Computed values

| Formula | Symmetry | Theory | Volume per atom [Å³ per atom] |
|---|---|---|---|
| Rh4Zn3P | I4/mmm | PET-MAD-S 1.6 (machine-learned potential) | 13 |